Computed values

A two-dimensional structure of Mo2SSe3 (+1.5% biaxial strain in its plane) was studied in rSCAN (remark: doubtful), where its electron affinity equals 4.58 eV.
Within rSCAN, a two-dimensional structure of ZrSn3S8 (-1.2% biaxial strain in its plane) is found to have an electron affinity of 5.86 eV.
Within PBEsol, a two-dimensional structure of boron nitride (BN) (+2.25% biaxial strain in its plane) is found to have an electron affinity of 1.51 eV.
Within HSE06, a two-dimensional structure of zirconium(IV) selenide (ZrSe2) is found to have an electron affinity of 4.94 eV.